Simulation summary

formula & space group & theory & result \\
\hline
LiLa2OsO6 & P21/c & DFT-r2SCAN & one-dimensional rms displacement of Li atoms at 298 K 0.119 angstrom; one-dimensional rms displacement of La atoms at 298 K 0.079 angstrom; one-dimensional rms displacement of Os atoms at 298 K 0.061 angstrom; one-dimensional rms displacement of O atoms at 298 K 0.088 angstrom \\
beta-GaSe & P63/mmc & r²SCAN+rVV10 & one-dimensional rms displacement of Ga atoms at 298 K 0.107 angstrom; one-dimensional rms displacement of Se atoms at 298 K 0.103 angstrom \\
germanium monoxide & Pca2$_1$ & r²SCAN+rVV10 & one-dimensional rms displacement of Ge atoms at 298 K 0.104 angstrom; one-dimensional rms displacement of O atoms at 298 K 0.111 angstrom \\
Mg$_7$NiO$_8$ & P4/mmm & r²SCAN+U & one-dimensional rms displacement of Mg atoms at 298 K 0.063 angstrom; one-dimensional rms displacement of Ni atoms at 298 K 0.058 angstrom; one-dimensional rms displacement of O atoms at 298 K 0.063 angstrom \\
Ni$_4$B$_3$ & C2/c & DFT-r2SCAN & one-dimensional rms displacement of Ni atoms at 298 K 0.066 angstrom; one-dimensional rms displacement of B atoms at 298 K 0.073 angstrom \\
CoNi$_3$Si$_8$ & Pm$\bar{3}$m & DFT-r2SCAN & one-dimensional rms displacement of Co atoms at 298 K 0.059 angstrom; one-dimensional rms displacement of Ni atoms at 298 K 0.063 angstrom; one-dimensional rms displacement of Si atoms at 298 K 0.065 angstrom \\
B2 NiAl & Pm-3m & DFT-r2SCAN & one-dimensional rms displacement of Ni atoms at 298 K 0.079 angstrom; one-dimensional rms displacement of Al atoms at 298 K 0.072 angstrom \\
Ca3SbP & Pmmn & r²SCAN+rVV10 & one-dimensional rms displacement of Ca atoms at 298 K 0.120 angstrom; one-dimensional rms displacement of Sb atoms at 298 K 0.106 angstrom; one-dimensional rms displacement of P atoms at 298 K 0.092 angstrom \\
NiVF$_6$ & P$\bar{1}$ & r²SCAN+U & one-dimensional rms displacement of Ni atoms at 298 K 0.084 angstrom; one-dimensional rms displacement of V atoms at 298 K 0.077 angstrom; one-dimensional rms displacement of F atoms at 298 K 0.110 angstrom \\
Gd2O2Te & I4/mmm & DFT-r2SCAN & one-dimensional rms displacement of Gd atoms at 298 K 0.075 angstrom; one-dimensional rms displacement of O atoms at 298 K 0.081 angstrom; one-dimensional rms displacement of Te atoms at 298 K 0.111 angstrom \\
tetragonal molybdenum digermanide & - & DFT-r2SCAN & one-dimensional rms displacement of Mo atoms at 298 K 0.052 angstrom; one-dimensional rms displacement of Ge atoms at 298 K 0.063 angstrom \\
AgFeV$_2$O$_7$ & P$\bar{1}$ & r²SCAN+U & one-dimensional rms displacement of Ag atoms at 298 K 0.140 angstrom; one-dimensional rms displacement of Fe atoms at 298 K 0.080 angstrom; one-dimensional rms displacement of V atoms at 298 K 0.077 angstrom; one-dimensional rms displacement of O atoms at 298 K 0.114 angstrom \\
barium azide & P2$_1$/m & DFT-r2SCAN & one-dimensional rms displacement of Ba atoms at 298 K 0.114 angstrom; one-dimensional rms displacement of N atoms at 298 K 0.145 angstrom \\
BaLa$_2$Cr$_2$O$_7$ & I4/mmm & r²SCAN+U & one-dimensional rms displacement of Ba atoms at 298 K 0.068 angstrom; one-dimensional rms displacement of La atoms at 298 K 0.066 angstrom; one-dimensional rms displacement of Cr atoms at 298 K 0.054 angstrom; one-dimensional rms displacement of O atoms at 298 K 0.083 angstrom \\
CuCrSnS$_4$ & Imma & DFT-r2SCAN & one-dimensional rms displacement of Cu atoms at 298 K 0.105 angstrom; one-dimensional rms displacement of Cr atoms at 298 K 0.074 angstrom; one-dimensional rms displacement of Sn atoms at 298 K 0.082 angstrom; one-dimensional rms displacement of S atoms at 298 K 0.079 angstrom \\
manganese pyroantimonate & Fd$\bar{3}$m & r²SCAN+U & one-dimensional rms displacement of Mn atoms at 298 K 0.109 angstrom; one-dimensional rms displacement of Sb atoms at 298 K 0.052 angstrom; one-dimensional rms displacement of O atoms at 298 K 0.087 angstrom \\
SrPdAsO$_6$ & P312 & DFT-r2SCAN & one-dimensional rms displacement of Sr atoms at 298 K 0.090 angstrom; one-dimensional rms displacement of Pd atoms at 298 K 0.066 angstrom; one-dimensional rms displacement of As atoms at 298 K 0.071 angstrom; one-dimensional rms displacement of O atoms at 298 K 0.089 angstrom \\
CsNiI$_3$ & P6$_3$/mmc & r²SCAN+U+rVV10 & one-dimensional rms displacement of Cs atoms at 298 K 0.187 angstrom; one-dimensional rms displacement of Ni atoms at 298 K 0.138 angstrom; one-dimensional rms displacement of I atoms at 298 K 0.149 angstrom \\
ordered Hg$_{0.2}$Cd$_{0.8}$O & C2/m & DFT-r2SCAN & one-dimensional rms displacement of Hg atoms at 298 K 0.087 angstrom; one-dimensional rms displacement of Cd atoms at 298 K 0.084 angstrom; one-dimensional rms displacement of O atoms at 298 K 0.102 angstrom \\
SrNi$_2$V$_2$O$_8$ & R$\bar{3}$ & r²SCAN+U & one-dimensional rms displacement of Sr atoms at 298 K 0.131 angstrom; one-dimensional rms displacement of Ni atoms at 298 K 0.075 angstrom; one-dimensional rms displacement of V atoms at 298 K 0.070 angstrom; one-dimensional rms displacement of O atoms at 298 K 0.096 angstrom \\
Hf$_2$TiNi$_2$Pd$_2$As$_4$ & Pm & DFT-r2SCAN & one-dimensional rms displacement of Hf atoms at 298 K 0.067 angstrom; one-dimensional rms displacement of Ti atoms at 298 K 0.073 angstrom; one-dimensional rms displacement of Ni atoms at 298 K 0.077 angstrom; one-dimensional rms displacement of Pd atoms at 298 K 0.079 angstrom; one-dimensional rms displacement of As atoms at 298 K 0.071 angstrom \\
Ti3Al & P63/mmc & DFT-r2SCAN & one-dimensional rms displacement of Ti atoms at 298 K 0.070 angstrom; one-dimensional rms displacement of Al atoms at 298 K 0.072 angstrom \\
sodium antimonate & Fd$\bar{3}$m & DFT-r2SCAN & one-dimensional rms displacement of Na atoms at 298 K 0.131 angstrom; one-dimensional rms displacement of Sb atoms at 298 K 0.054 angstrom; one-dimensional rms displacement of O atoms at 298 K 0.084 angstrom \\
Gd3ScO6 & R-3 & DFT-r2SCAN & one-dimensional rms displacement of Gd atoms at 298 K 0.064 angstrom; one-dimensional rms displacement of Sc atoms at 298 K 0.067 angstrom; one-dimensional rms displacement of O atoms at 298 K 0.078 angstrom \\